Calculated properties

compound  system  functional  remark  E_removal (easiest site found, any ligands from the surface) [eV]
initially bare Si0.5Ge0.5(100), with buckled dimers (p(2×2)), after adsorbing 6.5 F per nm²  removal of one surface atom as SiF4(g), 1.23 nm² cell  RPBE//r2SCAN+rVV10  not checked against measurements; a rebuilt layer, which a real surface needn't reach; an upper bound; one random arrangement of the alloy  1.33